formula  space group  theory  remark  formation energy [eV atom⁻¹]  expt.
Cu<sub>2</sub>TeI<sub>6</sub>  R-3, #148  rVV10  -  -0.46  -
SrLaAg<sub>2</sub>Si<sub>2</sub>  P-3m1, #164  LDA  doubtful: it includes the strain energy of another functional's geometry  -0.48  -
platinum(II) sulfide  R3m, #160  r²SCAN  -  -0.16  PtS (cooperite, P42/mmc): formation enthalpy -81.6 kJ/mol, or -0.423 eV/atom
Ca3STe2  P-3m1  PBEsol  -  -1.81  -
AgInSb  Fmmm, #69  PBEsol  -  0.04  -
Ga<sub>4</sub>N<sub>3</sub>P  Pm, #6  PET-MAD-S 1.6+D3(BJ) (machine-learned potential)  -  -0.47  -
Be<sub>4</sub>Zn<sub>3</sub>CdSe<sub>8</sub>  P1, #1  MACE-MPA-0 (machine-learned potential)  -  -0.73  -
BaPtP<sub>2</sub>  P2/m, #10  r²SCAN  -  -1.05  -